Computed values

Zn13Pt2 [P-1] / r²SCAN / theoretical band gap 0.0 eV
PaTlSe3 [R-3] / HSE / theoretical band gap 1.4 eV
Pt5TaTi6 [P2/m] / r²SCAN / theoretical band gap 0.0 eV
Na2AgAsS4 [I-4] / HSE / theoretical band gap 2.1 eV